First-principles data

transition-state theory on r2SCAN+rVV10 (no better than guessing on published processes) gives the initial uptake of HfCl4 with no inhibitor on bare Cu(110) versus amorphous SiO2 with 4.1 OH per nm² (precursor at 10 Pa) (remark: this method missed its lab check on sticking probabilities; first steps on ideal surfaces, not a film's selectivity; one patch of a glass that a learned potential made; the slab has a lower form; this approach missed its lab check on selectivity; uptake on Cu(110) may be too high) an orders of magnitude by which uptake on Cu(110) is faster than on SiO₂ at 150 °C of 0.0, an orders of magnitude by which uptake on Cu(110) is faster than on SiO₂ at 250 °C of 0.0 and an orders of magnitude by which uptake on Cu(110) is faster than on SiO₂ at 350 °C of 0.0.